clean (0001)-oriented α-Al₂O₃ surface, surface Al atom (bonded to H and 3 O; 0.5 Å above the adsorbate-free surface's top heavy atom) beside reacted SiH3(NiPr2) (split into C6H16NSi (on Al and O) and H (on Al)), coverage 0.73 per nm² | r2SCAN ΔSCF on r2SCAN+rVV10 geometries (remark: its lab check passed, but had no case like this; its calibration, in a metal, may not carry over; other products may be lower) | core-level Al 2p3/2 binding energy (from the vacuum level of the adsorbate-free surface, calibrated to one measured line) 77.44 eV
bare (110) face of RuAl, surface Al atom (bonded to 6 Ru and 4 Al, and to Al of the adsorbate; 0.1 Å below the adsorbate-free surface's top heavy atom) beside intact adsorbed AlCl3, coverage 1.00 per nm² | PBEsol ΔSCF on r2SCAN+rVV10 geometries (remark: its lab check passed, but had no case like this; its calibration, in a metal, may not carry over; at best metastable, as a reacted form is lower) | core-level Al 2p3/2 binding energy (from the Fermi level, calibrated to one measured line) 71.92 eV